compound & case & theory & remark & solute-induced increase in specific grain boundary resistance [fΩ m²] & AR [fΩ m²] & mean electron reflectivity [%] & G/A (Landauer) [×10¹⁵ S/m²] \\
\hline
Sn at the Σ7 (321)[-111] symmetric tilt grain boundary in bcc Mo & substituting for Mo, 5.38 solute atoms per nm² & PBEsol + Landauer transport & the same calculation in r2SCAN missed its lab check on pure metals' clean boundaries; the solute changed the boundary's structure; may not be converged & 0.324 & 1.06 & 56.7 & 0.5336 \\
B at the Σ5 (001) twist grain boundary in bcc W & interstitial, 1.0 solute atoms per nm² & LAK + Landauer transport & the same calculation in r2SCAN missed its lab check on pure metals' clean boundaries; may not be converged & -0.25 & 2.05 & 61.5 & 0.3005 \\
Mo at the Σ3 (112) symmetric tilt boundary with a [1$\bar{1}$0] tilt axis in fcc iridium & on Ir sites, solute coverage 2.76 atoms/nm² & r2SCAN + Landauer transport & this method missed its lab check on pure metals' clean boundaries; the solute hardly binds there; the solute's site lies off the boundary plane; may not be converged & 0.071 & 0.646 & 56.4 & 0.8729 \\
Cu impurity at the fcc Rh Σ9 (114)[1$\bar{1}$0] symmetric tilt GB & on Rh sites, solute coverage 3.26 atoms/nm² & LAK + Landauer transport & the same calculation in r2SCAN missed its lab check on pure metals' clean boundaries; may not be converged & 0.048 & 0.447 & 51.7 & 1.155 \\